Computed values

detailed balance with unit sticking on rev-vdW-DF2 gives HCN on the (0001) surface of cobalt (remark: this method missed its lab check on binding energies) a lg(k_des/s⁻¹) at T = 200 °C of -3.1, a lg(k_des/s⁻¹) at T = 300 °C of 0.4 and a lg(k_des/s⁻¹) at T = 400 °C of 2.8.

binary-encounter-Bethe (BEB) theory on Hartree-Fock orbitals with an ωB97M-V threshold gives gaseous Co(MeCp)2 (name: bis(methylcyclopentadienyl)cobalt) (remark: not checked against measurements; its ionization threshold is unsure; Hartree-Fock's electronic state may differ from DFT's) a rate coefficient for ionization by electron impact (Maxwell–Boltzmann distribution, k_BT_e = 2 eV) of 1.8e-15 m³/s, a rate coefficient for ionization by electron impact (Maxwell–Boltzmann distribution, k_BT_e = 3 eV) of 9e-15 m³/s, a rate coefficient for ionization by electron impact (Maxwell–Boltzmann distribution, k_BT_e = 5 eV) of 4.4e-14 m³/s and a rate coefficient for ionization by electron impact (Maxwell–Boltzmann distribution, k_BT_e = 10 eV) of 2e-13 m³/s.

r²SCAN gives the Au_Zn defect in zinc(II) oxide (in the q = -1 charge state) (remark: such values missed their lab check) an initial-state contribution to the O 1s XPS binding-energy shift from the pristine crystal, averaged over 2 atoms 2.1 Å from the defect centre of -0.21 eV, an initial-state contribution to the O 1s XPS binding-energy shift from the pristine crystal, averaged over 2 atoms 2.7 Å from the defect centre of -1.21 eV, a ΔEB(O 1s) w.r.t. perfect bulk (initial-state approx., 1 atom, 3.0 Å from defect center) of -0.39 eV and a ΔEB(O 1s) w.r.t. perfect bulk (initial-state approx., 1 atom, 3.1 Å from defect center) of -0.35 eV.

r²SCAN gives a Zn atom (bonded to 4 O; 3.88 Å from the defect) at an O vacancy (charge 0; the missing O was bonded to 3 In and 1 Ga; nearest metals Ga at 1.6 Å, In at 1.9 Å, In at 2.4 Å, In at 2.4 Å and Ga at 3.5 Å) in amorphous In-Ga-Zn oxide (In:Ga:Zn = 2:1:2) (remark: not checked against measurements; a learned potential made the glass; with the core hole its sign may differ) a ΔEB(Zn 1s, initial state) with respect to the pristine-film Zn average of 0.42 eV and an initial-state Zn 1s core-level binding energy shift relative to the same atom in the defect-free structure of 0.08 eV.

GGA-PBEsol predicts that a 6-atom Ir cluster on bare RuO2(110) (lowest form found, unreacted with the surface) (remark: the same calculation in r2SCAN+rVV10 missed its lab check; rests on an intact structure that is metastable against reacting with the surface; the slab's magnetism may be an artefact) has an Eb = [n E_adatom/slab − E_cluster/slab − (n − 1) E_slab]/n of 1.80 eV, a binding energy of one atom to the rest of the adsorbed cluster, relative to an isolated adatom (positive if bound) of 1.83 eV and a ΔE of fission into supported clusters of size 4 and 2 of 2.76 eV.

RPBE//rev-vdW-DF2 predicts that the reaction Ir(EtCp)(chd)* → Ir(cyclo[CH2CHCHCHCHCH])(EtCp)* + H* on Ir(111) precovered with 7.4 O per nm² (1.61 nm² cell, chd: 1,3-cyclohexadiene) (remark: it binds differently on the clean surface) has a difference in gas-referenced transition-state energy between the covered and clean surfaces (covered − clean) of 0.25 eV.

ωB97X-D3(BJ) predicts that gaseous Rh(CNMe) (name: (methyl isocyanide)rhodium) has a Rh(center)–C(ligand) distance of 1.864 Å.

r²SCAN gives an O atom (bonded to 1 In and 3 Zn at 2.05 to 2.09 Å) in underdense amorphous InGaZnO₄ of density 5.24 g/cm³ (pristine structure from quench run 4) (remark: such values missed their lab check; a learned potential made the glass; the sign means little, as η is near 1) a C_Q(¹⁷O) of 2.86 MHz and an electric-field-gradient (EFG) asymmetry η of 0.99.

r2SCAN on HSE06 geometries predicts that the Zn_Si defect in disilicon dinitride oxide in Cmc2₁, orthorhombic (charge -1, spin 1/2, about C1 symmetry, nucleus: N with 2 Si at 1.65 to 1.67 Å and 1 Zn at 1.93 Å, 3.02 Å from the atom with the most spin) (remark: in a test radical the isotropic part was over 25% off the all-electron value) has a ¹⁴N Fermi contact hyperfine constant of 16.6 MHz and an axial part b of the ¹⁴N hyperfine interaction (A∥ = a_iso + 2b) of 4.08 MHz.

HISS gives the Bi_Si defect in silicon (total spin moment of 0 μB in the +1 charge state and 1 μB in the 0 charge state) (remark: depends on the cell's size; this method missed its lab check) a charge-state transition level (+1/0) referenced to the VBM of 1.40 eV and a charge-state transition level (+1/0) under the CBM of 0.02 eV. As measured, Si (Fd-3m) has a defect level below the conduction band of 69 meV (for Bi, donor ground state) and a defect level below the conduction band of 0.071 eV (for Bi, donor, ionization energy).

harmonic transition-state theory on optB88-vdW//rev-vdW-DF2 gives the reaction TiI4* → TiI3* + I* on Si-terminated TiSi(210) (axes b < c < a) (remark: the same calculation in rev-vdW-DF2 missed its lab check on barriers) a log10 of the forward rate constant in s⁻¹ at 200 °C of 12.2, a log10 of the forward rate constant in s⁻¹ at 300 °C of 12.2, a log10 of the forward rate constant in s⁻¹ at 400 °C of 12.3, a log10 of the reverse rate coefficient in s⁻¹ per surface site at 300 °C, for unit coverages of the reacting species of 10.3 and a log10 γ at 300 °C, γ = reaction probability per gas-surface collision of 0.0.

ωB97M-V//ωB97X-D3(BJ) gives the F-loss channel forming TiF(OH)⁻ in DEA to gaseous TiF₂(OH) (remark: not checked against measurements) a thermochemical onset at 0 K of 5.56 eV.

LDA predicts that perovskite SrSnO3 ((111) film at -2% biaxial strain, space group P21/c, pseudocubic axes a ≤ b ≤ c) (remark: the same calculation in PBEsol on the r2SCAN+rVV10 structure missed its lab check) has a clamped-ion permittivity ε∞,a of 4.29, a b-axis optical permittivity of 4.31 and a high-frequency dielectric constant along c of 4.31.

r2SCAN+rVV10 predicts that the reaction Al-O + H2O → Al-OH + H-O of one molecule with one Al-O bond in MgAl₂O₄ in non-crystalline form (in the reaction product formed at one typical 1.78 Å bond, where the attacked Al had 4 O ligands and the departing O bound 3 Al at 112° and 117° to that bond) (remark: a learned potential made the glass; other bonds change too; the attacked bond doesn't fully break) has a separation between the Al under attack and the departing O of 2.09 Å, a r(Al_attacked–O_molecule) of 1.79 Å, a r(O_mol···H_transferred) of 2.96 Å and an O(leaving)–H(transferred) distance of 0.98 Å.

scalar-relativistic r2SCAN predicts that an isolated pair of neutral Ta and Re atoms (lowest electronic state found, the interaction energy over the bare nuclei's repulsion) (remark: not checked against measurements; lacks spin-orbit coupling, which matters here) has a screening function of the repulsive pair potential at 1.8 Å of -5.72e-05 and a screening function of the repulsive pair potential at 2 Å of -0.000107.

r²SCAN predicts that a peroxy linkage formed by self-trapped holes (charge state +2) in an amorphous oxide of Ga and Zn in the atomic ratio 1:2 (on atoms within a few Å of an O site at the VBM, initial O–Zn bond lengths 1.81, 1.89 and 1.89 Å) (remark: a learned potential made the glass; not checked against measurements, and a related check on crystals missed; a single hole may be bound too weakly; one site in one model; includes a lasting rearrangement of the glass; a lower form of another sort isn't counted) has a charge-state transition level (+2/+1) under the CBM of 1.49 eV and a charge-state transition level (+2/+1) referenced to the VBM of 0.05 eV.

r2SCAN+rVV10 gives wurtzite GaN with Ca on 16.7% of the cation sites and Nb on 8.33% of the cation sites (stress-free, one quasi-random Ga36Ca8Nb4N48 cell, single domain) (remark: not checked against measurements) a piezoelectric constant e33 of 1.08 C/m2, a piezoelectric constant e31 of -0.43 C/m2, a piezoelectric constant e15 of -0.32 C/m2 and an e31,f of -0.89 C/m2.

r2SCAN+rVV10 predicts that the reaction [C2H3O2]* + Hf(MeCp)2Me2 → Me* + [C2H3O2]Hf(MeCp)2Me (Hf(MeCp)2Me2 = dimethylbis(methylcyclopentadienyl)hafnium) at a full inhibitor layer of acetic acid (bound by AcOH + OH* → C2H3O2* + H2O; 3.4 per nm²) on amorphous SiO2 with 4.1 OH per nm² (1.45 nm² cell) (remark: not checked against measurements; one patch of a glass that a learned potential made; the slab has a lower form) has an energy of the adsorbed products relative to the separated reactants of -1.37 eV.

binary-encounter-Bethe (BEB) theory on Hartree-Fock orbitals with an ωB97M-V threshold gives gaseous H2O (name: water) (remark: not checked against measurements) a total electron-impact ionization cross section Q_ion(15 eV) of 0.119 Å², a total electron-impact ionization cross section Q_ion(20 eV) of 0.503 Å², a total electron-impact ionization cross section Q_ion(30 eV) of 1.27 Å², a total electron-impact ionization cross section Q_ion(50 eV) of 2.01 Å², a total electron-impact ionization cross section Q_ion(70 eV) of 2.28 Å² and a total electron-impact ionization cross section Q_ion(100 eV) of 2.36 Å².

GGA-PBEsol predicts that TiO₂ with a rutile-type crystal structure ((100)-oriented film, 50% of the strain needed to match MoO₂, C2 symmetry) (remark: not checked against measurements; its symmetry isn't settled) has a calculated electronic band gap of 2.0 eV.

rev-vdW-DF2//r2SCAN+rVV10 gives the reaction O(surface) + H2S(g) → S(surface) + H2O(g) on rearranged form of bare monoclinic HfO2(001), after replacing 2.8 O per nm² by S (surface area of 1.05 nm² per cell) (remark: not checked against measurements) an avg. reaction energy, zero to current coverage of -0.21 eV and an average reaction energy from 0.9 per nm² to this coverage of -0.17 eV.

rev-vdW-DF2//r2SCAN+rVV10 gives the reaction W(CO)6 → W(CO)5* + CO* on clean TiN (100) facet (A = 1.16 nm² per cell) (remark: r2SCAN+rVV10 missed its lab check on barriers) an activation energy Ea referenced to the adsorbed state of 0.53 eV and a TS energy relative to separated reactants of -0.61 eV.

rev-vdW-DF2 predicts that N(CH3)2 adsorbed on Al/Ni-terminated NiAl(110) has a nearest surface Al distance from adsorbate N of 2.06 Å, an intra-adsorbate C–H bond length of 1.10 Å and an intra-adsorbate C–N bond length of 1.48 Å.

r2SCAN ΔSCF on r2SCAN+rVV10 geometries gives a C atom (bonded to 2 F and C, and to Mo of the surface) of intact adsorbed hexafluorobutadiene on uncovered (110) face of molybdenum (0.89 nm⁻² coverage) (remark: not checked against measurements; at best metastable, as a reacted form is lower) an EB(C 1s) + Φ(adsorbate-free surface) − EB(C 1s, C bonded to 2 F and C in C₄F₆ gas) of -3.92 eV, a C 1s core-level shift in the initial-state approximation (referenced to C bonded to 2 F and C in gas-phase C₄F₆, with the pre-adsorption work function added) of -0.86 eV and a final-state contribution to the C 1s core-level shift relative to C bonded to 2 F and C in gas-phase C₄F₆ after adding the work function of the adsorbate-free surface of -3.06 eV.